Calculated properties

According to r²SCAN+SOC, orthorhombic LuTiGe4 in Amm2, No. 38 has a density of states N(E) averaged over approximately EF ± 0.2 eV of 0.324 states/eV per atom.
According to r2SCAN meta-GGA, tetragonal Hf2NbRu2Cu in P4mm, No. 99 has a density of states N(E) averaged over approximately EF ± 0.2 eV of 0.340 states/eV per atom, a ħω_p (directional average) of 2.850 eV, an intraband plasma energy for polarisation parallel to the basal plane of 3.119 eV, a direction-averaged resistivity scaling figure of merit (ρ0λ) of 31.89 10⁻¹⁶ Ω m² and a basal-plane ρλ of 26.30 10⁻¹⁶ Ω m².
At the r2SCAN meta-GGA level, CrB-type ZrAl shows a density of states N(E) averaged over approximately EF ± 0.2 eV of 0.607 states/eV per atom, a mean Fermi speed of 4.649 10⁵ m/s, a GH of 74.22 GPa, a Young's modulus E in the Hill approximation of 183.0 GPa, a Poisson's ratio (Hill) of 0.233 and a longitudinal sound speed in the polycrystalline material of 6.528 km s⁻¹.
According to DFT (PBEsol), tetragonal TiRh2Pd in P4/mmm, No. 123 has a density of states N(E) averaged over approximately EF ± 0.2 eV of 0.784 states/eV per atom, a mean Fermi speed of 4.084 10⁵ m/s, a GH of 131.8 GPa, a Young's modulus E in the Hill approximation of 334.9 GPa, an elastic stiffness coefficient c11 of 371.8 GPa and an elastic stiffness coefficient c12 of 169.1 GPa.
According to DFT (PBEsol), RuPtCuAl in Pmmm has a density of states N(E) averaged over approximately EF ± 0.2 eV of 0.769 states/eV per atom, a mean Fermi speed of 3.117 10⁵ m/s, a GH of 88.29 GPa, a Young's modulus E in the Hill approximation of 234.2 GPa, a Poisson's ratio (Hill) of 0.326 and a longitudinal sound speed in the polycrystalline material of 5.303 km s⁻¹.
At the DFT (PBEsol) level, rhombohedral YIr2Zn in R3m, No. 160 shows a density of states N(E) averaged over approximately EF ± 0.2 eV of 0.674 states/eV per atom, a mean Fermi speed of 3.165 10⁵ m/s, a GH of 48.82 GPa, a Young's modulus E in the Hill approximation of 129.8 GPa, an elastic stiffness coefficient c11 of 286.7 GPa and an elastic stiffness coefficient c12 of 182.6 GPa.
According to rVV10, WSeTe in C2/m (-1% biaxial strain in the (100) plane) has a density of states N(E) averaged over approximately EF ± 0.2 eV of 0.270 states/eV per atom, an E(ε) − E(0) of 2.815 meV/atom and an average in-plane stress (tensile positive) of -1.761 GPa.
According to SCAN+rVV10, YAuZnIn in F-43m has a density of states N(E) averaged over approximately EF ± 0.2 eV of 0.284 states/eV per atom and a mean Fermi speed of 10.28 10⁵ m/s.
According to AM05+SOC, rhombohedral Sr2Rh3Zn in R-3m, No. 166 has a density of states N(E) averaged over approximately EF ± 0.2 eV of 0.894 states/eV per atom.
According to DFT (PBEsol), rhombohedral Zr2GaC in R3m, No. 160 has a density of states N(E) averaged over approximately EF ± 0.2 eV of 0.376 states/eV per atom, a mean Fermi speed of 4.595 10⁵ m/s, a GH of 88.04 GPa, a Young's modulus E in the Hill approximation of 216.6 GPa, an elastic stiffness coefficient c11 of 273.5 GPa and an elastic stiffness coefficient c12 of 76.37 GPa.
According to r2SCAN meta-GGA, tetragonal Ti2LiSb3 in P-4m2, No. 115 (keeping the Ti2ZnSb3 lattice) has a density of states N(E) averaged over approximately EF ± 0.2 eV of 0.612 states/eV per atom, a ħω_p (directional average) of 2.320 eV, an intraband plasma energy for polarisation parallel to the basal plane of 2.613 eV, a bare c-axis plasma frequency ωp,c of 1.581 eV, a direction-averaged resistivity scaling figure of merit (ρ0λ) of 27.82 10⁻¹⁶ Ω m² and a basal-plane ρλ of 23.66 10⁻¹⁶ Ω m².
According to WC, cubic SrLaAgSn in F-43m, No. 216 has a density of states N(E) averaged over approximately EF ± 0.2 eV of 0.519 states/eV per atom and a mean Fermi speed of 3.234 10⁵ m/s.
According to TM, tetragonal HfTiSi in P4/nmm, No. 129 has a density of states N(E) averaged over approximately EF ± 0.2 eV of 0.819 states/eV per atom.
At the mBEEF level, trigonal Ta2NbW3C3 in P3m1, No. 156 shows a density of states N(E) averaged over approximately EF ± 0.2 eV of 0.325 states/eV per atom.
According to TM, orthorhombic tantalum monoboride (TaB) in Cmcm, No. 63 ((001)-plane biaxial strain: +1.6%, cell clamped out of plane) has a density of states N(E) averaged over approximately EF ± 0.2 eV of 0.224 states/eV per atom, a mean Fermi speed of 6.329 10⁵ m/s, an E(ε) − E(0) of 12.32 meV/atom and an average in-plane stress (tensile positive) of 10.76 GPa.
According to DFT (PBEsol), tetragonal lanthanum nickel borocarbide (LaNi2B2C) in I4/mmm, No. 139 (keeping the LaIr2B2C lattice) has a density of states N(E) averaged over approximately EF ± 0.2 eV of 0.471 states/eV per atom.
According to OFR2, Ta4Mo in R-3m (+2.25% uniaxial strain along [11-20]) has a density of states N(E) averaged over approximately EF ± 0.2 eV of 1.074 states/eV per atom, an E(ε) − E(0) of 4.603 meV/atom and a uniaxial stress σ (positive in tension) of 4.016 GPa.
According to WC, A15 V3Ir (+3.6% (111) biaxial strain) has a density of states N(E) averaged over approximately EF ± 0.2 eV of 0.747 states/eV per atom.
At the r²SCAN+D3(BJ)-ATM+SOC level, orthorhombic ZrIrCu in Cmcm, No. 63 (at 15 GPa) shows a density of states N(E) averaged over approximately EF ± 0.2 eV of 0.517 states/eV per atom.
According to r2SCAN meta-GGA, BaAuSn in P63/mmc has a density of states N(E) averaged over approximately EF ± 0.2 eV of 0.988 states/eV per atom.
According to rVV10, trigonal TaZrS3Te in P3m1, No. 156 (remark: doubtful) has a density of states N(E) averaged over approximately EF ± 0.2 eV of 0.605 states/eV per atom.
At the r2SCAN meta-GGA level, AgCuN2 in C2/m shows a density of states N(E) averaged over approximately EF ± 0.2 eV of 0.517 states/eV per atom, a mean Fermi speed of 3.532 10⁵ m/s, a ħω_p (directional average) of 4.333 eV and a direction-averaged resistivity scaling figure of merit (ρ0λ) of 11.10 10⁻¹⁶ Ω m².
According to vdW-DF-cx, rhombohedral MgSn2 in R32, No. 155 (keeping the MgIn2 lattice) (remark: doubtful) has a density of states N(E) averaged over approximately EF ± 0.2 eV of 0.473 states/eV per atom.
According to r²SCAN+SOC, rhombohedral Zr3Te5Se in R3, No. 146 (keeping the Pt3Te5Se lattice) has a density of states N(E) averaged over approximately EF ± 0.2 eV of 0.329 states/eV per atom.
At the r2SCAN meta-GGA level, tetragonal MnGaGe in P4/nmm, No. 129 (under +1.5% shear between [110] and [001]) shows a density of states N(E) averaged over approximately EF ± 0.2 eV of 0.507 states/eV per atom, a spin polarization P close to the Fermi level of -24.04 %, a largest atomic spin magnetic moment of 3.314 μ_B, an E(ε) − E(0) of 0.697 meV/atom and a shear stress τ of 0.941 GPa. As measured, unstrained MnGaGe (Cu2Sb type, P4/nmm) has an ordered moment of 1.66 μB (for Mn, M(I) site).
According to DFT-LDA, orthorhombic Ir2Ni in Immm, No. 71 has a density of states N(E) averaged over approximately EF ± 0.2 eV of 1.044 states/eV per atom and a mean Fermi speed of 3.848 10⁵ m/s.
According to MS2, body-centered cubic niobium (+1% (001) biaxial strain) has a density of states N(E) averaged over approximately EF ± 0.2 eV of 1.575 states/eV per atom and a mean Fermi speed of 5.378 10⁵ m/s.
According to r2SCAN meta-GGA, cubic HfRuIrGa in F-43m, No. 216 (keeping the TiRuIrGa lattice) has a density of states N(E) averaged over approximately EF ± 0.2 eV of 0.059 states/eV per atom.
According to SCAN, orthorhombic VWO5 in Amm2, No. 38 (keeping the RuWO5 lattice) has a density of states N(E) averaged over approximately EF ± 0.2 eV of 0.239 states/eV per atom, a spin polarization P close to the Fermi level of 89.32 % and a largest atomic spin magnetic moment of 1.013 μ_B.
At the HISS level, CaRuCu2 in R3m shows a density of states N(E) averaged over approximately EF ± 0.2 eV of 0.331 states/eV per atom and a mean Fermi speed of 5.476 10⁵ m/s.
At the vdW-DF3-opt1 level, trigonal YScCu2Ga2 in P-3m1, No. 164 shows a density of states N(E) averaged over approximately EF ± 0.2 eV of 0.490 states/eV per atom.
At the HSE06 hybrid DFT level, orthorhombic Y2Fe4Si3Ge in Amm2, No. 38 ((001)-plane biaxial strain: +2.4%, cell clamped out of plane) shows a density of states N(E) averaged over approximately EF ± 0.2 eV of 0.344 states/eV per atom, an E(ε) − E(0) of 20.21 meV/atom and an average in-plane stress (tensile positive) of 8.670 GPa.